crystal & symmetry & case & functional & remark & result \\
\hline
TiSnS$_{4}$ & Imma & +0.5% [010] uniaxial strain & LDA & - & volume 20 Å³ per atom \\
Hf5ZrN6 & P-6m2 & -2.4% biaxial strain in the (11-20) plane & RPBE & - & density of states within about 0.4 eV of the Fermi level 0.219 states/eV per atom \\
MoSeTe & Amm2 & - & rev-vdW-DF2 & - & density 7.345 g/cm³; mean distance to the nearest neighbour 2.638 Å \\
WPtSe4 & P2/m & - & rVV10 & - & shortest distance from Se to its first shell of neighbours 2.559 Å; longest distance from Se to its first shell of neighbours 2.621 Å \\
HgPb$_{2}$Sn & Cm & at 3 gigapascals & PET-OMat-S (machine-learned potential) & doubtful & volume 28 Å³ per atom \\
Al$_{2}$InGaO$_{6}$ & P-6m2 & - & LDA & doubtful: it includes the strain energy of another functional's geometry & formation energy -2.4 eV per atom \\
Na$_{6}$AsPSe$_{8}$ & P-4 & under biaxial strain of +0.75% in the (001) plane & HSE06@PBE & - & calculated band gap 1.5 eV \\
Pb$_{7}$S$_{6}$Se & C2/m & -1% [001] uniaxial strain & mBJ & - & calculated smallest direct gap 1.113 eV \\
TiMoCN & R3m & - & PET-OMat-S (machine-learned potential) & - & lowest optical phonon at the zone centre (negative if imaginary) 143.1 cm⁻¹ \\
AlGaN2 & P3m1 & -1.5% uniaxial strain along [1-100] & LDA & - & hole mass (harmonic mean over directions) 0.589 m_e; energy relative to the unstrained cell 2.389 meV/atom; uniaxial stress, positive in tension -4.751 GPa \\
Cd₂AsBr & - & 2D sheet & PBE & doubtful & work function 4.6 eV \\
anatase TiO$_{2}$ & - & - & PBE & - & energy relative to the C2/m structure 5.80 meV/atom \\
FeNi$_{3}$ZnAl$_{3}$ & P4mm & - & PBE & - & density of states within about 0.2 eV of the Fermi level 0.594 states/eV per atom \\
B$_{2}$NP & P3m1 & - & PBEsol & doubtful: the gap is so narrow that the bands may be inverted & hole mass (harmonic mean over directions) 0.322 m_e \\
WNbS$_{2}$Se$_{2}$ & P-6m2 & - & GFN1-xTB (tight binding) & - & density of states within about 0.2 eV of the Fermi level 0.822 states/eV per atom \\
Rb$_{2}$AuAlF$_{6}$ & Fm-3m & - & TPSS & - & volume 16 Å³ per atom \\